Calculated properties

Crystal, Space group, Theory, Result
InPdTm, P-62m, r2SCAN, field gradient Vzz (In) -5.95 ×10²¹ V/m²; field gradient's asymmetry (In) 0.64; quadrupole coupling size (In) 111 MHz; highest NQR line (In) 17.9 MHz
Au2PoS, Cm, r2SCAN+rVV10, field gradient Vzz (Po) -62.4 ×10²¹ V/m²; field gradient's asymmetry (Po) 0.29; field gradient Vzz (S) -3.21 ×10²¹ V/m²; field gradient's asymmetry (S) 0.10; quadrupole coupling size (S) 5.39 MHz; highest NQR line (S) 2.70 MHz
SnPd6La2B, R-3m, r2SCAN, field gradient Vzz (La) 2.91 ×10²¹ V/m²; field gradient's asymmetry (La) 0.00; quadrupole coupling size (La) 14.5 MHz; highest NQR line (La) 3.10 MHz; field gradient Vzz (Pd) 10.3 ×10²¹ V/m²; field gradient's asymmetry (Pd) 0.36
Ga3Na4Si3O12Cl sodalite, -, r2SCAN, field gradient Vzz (Na) -0.117 ×10²¹ V/m²; field gradient's asymmetry (Na) 0.00; quadrupole coupling size (Na) 0.295 MHz; highest NQR line (Na) 0.147 MHz; field gradient Vzz (Ga) -1.12 ×10²¹ V/m²; field gradient's asymmetry (Ga) 0.00
W2YLiO8, P2/c, r2SCAN, field gradient Vzz (W) 24.2 ×10²¹ V/m²; field gradient's asymmetry (W) 0.97
Au2PdMn, I-4m2, r2SCAN, field gradient Vzz (Mn) -1.17 ×10²¹ V/m²; field gradient's asymmetry (Mn) 0.00; quadrupole coupling size (Mn) 9.31 MHz; highest NQR line (Mn) 2.79 MHz; field gradient Vzz (Pd) 2.83 ×10²¹ V/m²; field gradient's asymmetry (Pd) 0.00
Rb8HBr3Cl4, R-3m, r2SCAN+rVV10, field gradient Vzz (H) 0.005 ×10²¹ V/m²; field gradient's asymmetry (H) 0.00; quadrupole coupling size (H) 0.0004 MHz; highest NQR line (H) 0.0003 MHz; field gradient Vzz (Br) -0.86 ×10²¹ V/m²; field gradient's asymmetry (Br) 0.05
Ti4GeC3, P63/mmc, r2SCAN, field gradient Vzz (Ge) -21.1 ×10²¹ V/m²; field gradient's asymmetry (Ge) 0.00; quadrupole coupling size (Ge) 100 MHz; highest NQR line (Ge) 16.7 MHz
Ti5SnSb2, I4/mcm, r2SCAN, field gradient Vzz (Sn) 11.8 ×10²¹ V/m²; field gradient's asymmetry (Sn) 0.00; field gradient Vzz (Sb) 14.2 ×10²¹ V/m²; field gradient's asymmetry (Sb) 0.51; quadrupole coupling size (Sb) 187 MHz; highest NQR line (Sb) 53.5 MHz
Fe2ZnCl8, C2/m, r2SCAN+U+rVV10, field gradient Vzz (Zn) 2.20 ×10²¹ V/m²; field gradient's asymmetry (Zn) 0.10; quadrupole coupling size (Zn) 6.48 MHz; highest NQR line (Zn) 1.94 MHz; field gradient Vzz (Fe) -4.93 ×10²¹ V/m²; field gradient's asymmetry (Fe) 0.81
RhTl2Rb2O6, C2/m, r2SCAN, field gradient Vzz (Rh) 6.52 ×10²¹ V/m²; field gradient's asymmetry (Rh) 0.30
Ag2LaGeSi, I4mm, r2SCAN, field gradient Vzz (La) 3.97 ×10²¹ V/m²; field gradient's asymmetry (La) 0.00; quadrupole coupling size (La) 19.8 MHz; highest NQR line (La) 4.23 MHz; field gradient Vzz (Ag) -3.53 ×10²¹ V/m²; field gradient's asymmetry (Ag) 0.57
ordered TiFeRuGa0.5Al0.5, P-4m2, r2SCAN, field gradient Vzz (Ga) 0.90 ×10²¹ V/m²; field gradient's asymmetry (Ga) 0.00; quadrupole coupling size (Ga) 3.72 MHz; highest NQR line (Ga) 1.86 MHz; field gradient Vzz (Al) -0.17 ×10²¹ V/m²; field gradient's asymmetry (Al) 0.98
Hf4SrTe8, C2/m, r2SCAN+rVV10, field gradient Vzz (Sr) -5.07 ×10²¹ V/m²; field gradient's asymmetry (Sr) 0.15; quadrupole coupling size (Sr) 37.4 MHz; highest NQR line (Sr) 6.22 MHz
BaCuSe2O6, P21/c, r2SCAN+U, field gradient Vzz (Ba) -6.16 ×10²¹ V/m²; field gradient's asymmetry (Ba) 0.39; quadrupole coupling size (Ba) 35.1 MHz; highest NQR line (Ba) 18.0 MHz; field gradient Vzz (Cu) -14.9 ×10²¹ V/m²; field gradient's asymmetry (Cu) 0.10
Ga2Ni3Y, P6/mmm, r2SCAN, field gradient Vzz (Ga) -8.29 ×10²¹ V/m²; field gradient's asymmetry (Ga) 0.00; quadrupole coupling size (Ga) 34.3 MHz; highest NQR line (Ga) 17.1 MHz